Calculated properties

Within HSE, the (Fe_Ga + N_i) complex in wurtzite gallium(III) nitride (charge state 0, S = 2, approximately Cs symmetry) is found to have a net spin on all the Fe atoms of 3.55 electrons, a net spin on all the Ga atoms of 0.06 electrons and a net spin on all the N atoms of 0.39 electrons.